First-principles data

With r2SCAN+rVV10, we obtain for C8H20Cl3NPd (space group Immm) a nearest neighbours (H–C) of 1.09 Å, a nearest neighbours (N–C) of 1.51 Å and a nearest neighbours (Pd–Cl) of 2.29 Å. With r2SCAN+U, we obtain for TlCoOsO₆ (space group P312) a nearest neighbours (Co–O) of 1.89 Å, a nearest neighbours (Os–O) of 1.90 Å and a nearest neighbours (Tl–O) of 2.33 Å. Calculations on CaPt₆CuB₂ (space group P6/mmm) with r²SCAN yield a nearest neighbours (Pt–B) of 2.15 Å and a nearest neighbours (Ca–Cu) of 2.79 Å. Calculations on CsSrNpBr6 (space group P-31c) with r2SCAN+U yield a nearest neighbours (Np–Br) of 2.92 Å, a nearest neighbours (Sr–Br) of 3.05 Å and a nearest neighbours (Cs–Br) of 3.65 Å.